crystal & space group & method & result \\
\hline
Gd2(CN2)NBr & Cmmm & r2SCAN meta-GGA & single-crystal elastic constant C11 134 GPa; single-crystal elastic constant C12 59.4 GPa; single-crystal elastic constant C13 50.5 GPa; single-crystal elastic constant C22 181 GPa; single-crystal elastic constant C23 61.2 GPa; single-crystal elastic constant C33 149 GPa \\
CaMnO2 & #227 & r²SCAN+U & VB1–VB2 splitting in the spin channel of the VBM 0.00 eV \\